Task: estimate the DFT (PBEsol) result for Sr$_{2}$NiGe$_{3}$ (Fmmm).
Answer: density 5.44 g/cm3 and N(E$_{F}$) 0.45 per eV per atom

Task: estimate the DFT (r2SCAN) result for GaSn$_{2}$Bi (R3m).
Answer: density 6.32 g/cm3, energy above the convex hull of competing phases 18 meV/atom, cohesive energy (E$_{coh}$) 2.88 eV atom⁻¹ and N(E$_{F}$) 0.06 per eV per atom

Q: What does DFT (r2SCAN) give for Ag₃SmSe₃ (R3̄, rhombohedral)?
A: The density is 6.95 g/cm3 and the energy above the convex hull of competing phases is 13 meV/atom.

Q: What does DFT (r2SCAN) give for Ba$_{2}$TeBr$_{2}$ (P$\bar{3}$m1)?
A: The density is 4.59 g/cm3, the energy above the convex hull of competing phases is 20 meV/atom and the cohesive energy (E$_{coh}$) is 4.16 eV atom⁻¹.

As measured, LiAg (Pm-3m) has a density of 5.99 g/cm³ (CsCl type).
Q: What does DFT (r2SCAN) give for B2 LiAg?
A: The density is 6.14 g/cm3, the energy above the convex hull of competing phases is 11 meV/atom, the cohesive energy (E$_{coh}$) is 2.38 eV atom⁻¹ and the N(E$_{F}$) is 0.28 per eV per atom.

Q: What does DFT (r2SCAN) give for layered perovskite K$_{2}$La$_{2}$Ti$_{3}$O$_{10}$?
A: The density is 4.89 g/cm3, the energy above the convex hull of competing phases is -5 meV/atom and the cohesive energy (E$_{coh}$) is 6.38 eV atom⁻¹.

Q: What does r2SCAN+rVV10 give for MgRh$_{6}$SiP$_{3}$ (P$\bar{6}$m2)?
A: The density is 8.43 g/cm3, the energy above the convex hull of competing phases is -10 meV/atom, the cohesive energy (E$_{coh}$) is 5.60 eV atom⁻¹ and the N(E$_{F}$) is 0.41 per eV per atom.

Q: What does DFT (r2SCAN) give for BaAuAs (P6$_{3}$/mmc)?
A: The density is 8.22 g/cm3, the energy above the convex hull of competing phases is -147 meV/atom, the cohesive energy (E$_{coh}$) is 3.86 eV atom⁻¹ and the N(E$_{F}$) is 0.04 per eV per atom.

Task: estimate the DFT (r2SCAN) result for NaTbO$_{2}$ (I4$_{1}$/amd).
Answer: density 6.48 g/cm3 and energy above the convex hull of competing phases -120 meV/atom

Task: estimate the r2SCAN+D4 result for HfTa$_{2}$Se$_{6}$ (C2/m).
Answer: density 7.98 g/cm3, energy above the convex hull of competing phases 45 meV/atom and N(E$_{F}$) 0.51 per eV per atom

Q: What does DFT (r2SCAN) give for Zr$_{2}$Ge (P$\bar{6}$2m)?
A: The density is 6.94 g/cm3, the energy above the convex hull of competing phases is 28 meV/atom, the cohesive energy (E$_{coh}$) is 5.87 eV atom⁻¹ and the N(E$_{F}$) is 0.52 per eV per atom.

Task: estimate the DFT (r2SCAN) result for BaP$_{2}$ (P2$_{1}$/c).
Answer: density 4.06 g/cm3, energy above the convex hull of competing phases -5 meV/atom and cohesive energy (E$_{coh}$) 3.94 eV atom⁻¹

Q: What does DFT (r2SCAN) give for WCr$_{2}$ (I4/mmm)?
A: The density is 11.85 g/cm3, the energy above the convex hull of competing phases is 183 meV/atom, the cohesive energy (E$_{coh}$) is 4.80 eV atom⁻¹ and the N(E$_{F}$) is 0.25 per eV per atom.

Q: What does DFT (r2SCAN) give for FeCo2 (P4/mmm)?
A: The density is 8.58 g/cm3, the energy above the convex hull of competing phases is 11 meV/atom, the cohesive energy (E$_{coh}$) is 4.83 eV atom⁻¹ and the N(E$_{F}$) is 0.70 per eV per atom.

Task: estimate the r2SCAN0 result for Sr23Ca8YO32 (P4/mmm).
Answer: density 4.75 g/cm3 and energy above the convex hull of competing phases 54 meV/atom

Task: estimate the r2SCAN+U result for 6H-perovskite Ba$_{3}$CoSb$_{2}$O$_{9}$.
Answer: density 6.59 g/cm3 and energy above the convex hull of competing phases -45 meV/atom

Q: What does DFT (r2SCAN) give for Sc$_{4}$SeS$_{5}$ (Cm)?
A: The density is 3.17 g/cm3 and the cohesive energy (E$_{coh}$) is 5.41 eV atom⁻¹.

Task: estimate the DFT (r2SCAN) result for TiFeSb (F$\bar{4}$3m).
Answer: density 6.93 g/cm3, energy above the convex hull of competing phases 21 meV/atom, cohesive energy (E$_{coh}$) 4.31 eV atom⁻¹ and N(E$_{F}$) 0.40 per eV per atom

Q: What does DFT (PBEsol) give for SrZn3Ga (I4mm)?
A: The density is 6.01 g/cm3, the energy above the convex hull of competing phases is 12 meV/atom and the N(E$_{F}$) is 0.45 per eV per atom.

Task: estimate the DFT (r2SCAN) result for SrLa4Si3O13 (P63).
Answer: density 5.25 g/cm3, energy above the convex hull of competing phases -40 meV/atom and cohesive energy (E$_{coh}$) 6.82 eV atom⁻¹

Q: What does DFT (r2SCAN) give for ErNbO₄ (C2/c)?
A: The density is 7.48 g/cm3 and the energy above the convex hull of competing phases is -112 meV/atom.

Q: What does r2SCAN+rVV10 give for Ba$_{3}$As$_{4}$ (Fdd2)?
A: The density is 5.16 g/cm3, the energy above the convex hull of competing phases is -26 meV/atom and the cohesive energy (E$_{coh}$) is 3.92 eV atom⁻¹.

Q: What does DFT (r2SCAN) give for Ba5SrO6 (C2/m)?
A: The density is 5.84 g/cm3, the energy above the convex hull of competing phases is 13 meV/atom and the cohesive energy (E$_{coh}$) is 5.19 eV atom⁻¹.

Task: estimate the DFT (r2SCAN) result for NiRhSn$_{4}$ (I422).
Answer: density 9.18 g/cm3, energy above the convex hull of competing phases 80 meV/atom, cohesive energy (E$_{coh}$) 4.05 eV atom⁻¹ and N(E$_{F}$) 0.33 per eV per atom

Task: estimate the r2SCAN+U result for RhMo$_{7}$(P$_{2}$O$_{7}$)$_{8}$ (P$\bar{1}$).
Answer: density 3.50 g/cm3 and energy above the convex hull of competing phases 7 meV/atom

Q: What does DFT (r2SCAN) give for Fe2Ir (Cmcm)?
A: The density is 12.90 g/cm3, the energy above the convex hull of competing phases is 20 meV/atom, the cohesive energy (E$_{coh}$) is 5.64 eV atom⁻¹ and the N(E$_{F}$) is 0.41 per eV per atom.

Q: What does DFT (r2SCAN) give for HfCu$_{2}$ (P6/mmm)?
A: The density is 11.44 g/cm3, the energy above the convex hull of competing phases is 42 meV/atom, the cohesive energy (E$_{coh}$) is 4.86 eV atom⁻¹ and the N(E$_{F}$) is 0.41 per eV per atom.

Task: estimate the DFT (r2SCAN) result for M'-ErTaO$_{4}$.
Answer: density 9.53 g/cm3 and energy above the convex hull of competing phases -69 meV/atom

Task: estimate the r2SCAN+U result for PbCo$_{7}$B$_{16}$O$_{32}$ (C2).
Answer: density 4.66 g/cm3 and energy above the convex hull of competing phases 90 meV/atom

Task: estimate the DFT (r2SCAN) result for Rh₂TbGe₂ (I4/mmm, tetragonal).
Answer: density 9.73 g/cm3, energy above the convex hull of competing phases -42 meV/atom and N(E$_{F}$) 0.49 per eV per atom

Task: estimate the r2SCAN+rVV10 result for Bi$_{3}$SnS$_{6}$ (Cmc2$_{1}$).
Answer: density 6.18 g/cm3, energy above the convex hull of competing phases 97 meV/atom, cohesive energy (E$_{coh}$) 3.33 eV atom⁻¹ and N(E$_{F}$) 0.09 per eV per atom

Measurements on HfCr2 (C14, P63/mmc) find a density of 10.2 g/cm³.
Task: estimate the DFT (PBEsol) result for HfCr2 (Fd-3m).
Answer: density 10.91 g/cm3, energy above the convex hull of competing phases -88 meV/atom and N(E$_{F}$) 0.55 per eV per atom